We ran MACE-MPA-0 (machine-learned potential) on HfZr3O4S2Te2 in P1 and found that its isotropic aggregate VS is 2.240 km/s and its Debye temperature ΘD from the average sound velocity is 293.1 K.
We ran SevenNet-l3i5 (machine-learned potential) on BaSr3F4Cl4 in I4mm and found that its isotropic aggregate VS is 2.224 km/s and its Debye temperature ΘD from the average sound velocity is 266.3 K.
We ran PET-OMAD-S (machine-learned potential) on ZrScBC2 in Cmcm and found that its isotropic aggregate VS is 4.202 km/s and its Debye temperature ΘD from the average sound velocity is 616.8 K.
When NaLiTa2O6 in R3 is calculated with PBEsol, the isotropic aggregate VS is 3.382 km/s and the Debye temperature ΘD from the average sound velocity is 496.2 K.
We ran PBE on Ga4Sb3P in P-43m and found that its isotropic aggregate VS is 2.501 km/s and its Debye temperature ΘD from the average sound velocity is 273.5 K.
When Al6Co2Ni in P-31m is calculated with MEAM (force field) (remark: doubtful: it relaxed to a cell whose proportions differ from the given one's by over 8%), the isotropic aggregate VS is 2.982 km/s and the Debye temperature ΘD from the average sound velocity is 412.6 K.
We ran PET-OMat-S+D3(BJ) (machine-learned potential) on Cu2AgTeS3Cl in Cm and found that its isotropic aggregate VS is 1.940 km/s and its Debye temperature ΘD from the average sound velocity is 236.3 K.
We ran MACE-MPA-0 (machine-learned potential) on K2BiAsSnS6 in P3 and found that its isotropic aggregate VS is 1.649 km/s and its Debye temperature ΘD from the average sound velocity is 181.8 K.